Computed values

According to r2SCAN+rVV10, a Cr-for-Pb substitution (CrPb) in rock-salt lead(II) selenide (space group Fm-3m) (remark: this charge state isn't settled) has a closest chromium–selenium distance, charge state +1 of 2.62 Å, a Δr(Cr) from the lattice site, q = +1 of 0.01 Å, a closest chromium–selenium distance, charge state 0 of 2.71 Å and a Δr(Cr) from the lattice site, q = 0 of 0.03 Å.